Li2TaNbO6 (R3) | PBEsol | hole mass (harmonic mean over directions) 2.078 m_e
Ag3AsSe3 (R3c), ε_biax = +0.75% in the (0001) plane | PBEsol | hole mass (harmonic mean over directions) 0.340 m_e | energy relative to the unstrained cell 0.344 meV/atom | mean in-plane stress, positive in tension 0.391 GPa
Rb3K3Ag2O2 (Pmmm) | r2SCAN | hole mass (harmonic mean over directions) 1.283 m_e
Hf2GeSiO8 (I-4) | LDA (remark: doubtful) | hole mass (harmonic mean over directions) 1.443 m_e
CsRbYTlCl6 (F-43m) | PBEsol | hole mass (harmonic mean over directions) 0.586 m_e
SiTeO4 (Cmmm) | r2SCAN | hole mass (harmonic mean over directions) 0.516 m_e
θ-Al2O3 (C2/m), +1.6% uniaxial strain along [010], other dimensions held | LDA | hole mass (harmonic mean over directions) 4.342 m_e | energy relative to the unstrained cell 2.747 meV/atom | uniaxial stress, positive in tension 6.342 GPa
BaH2GeO4 (I-42d), on the lattice of SrH2GeO4 | r2SCAN (remark: doubtful) | hole mass (harmonic mean over directions) 2.945 m_e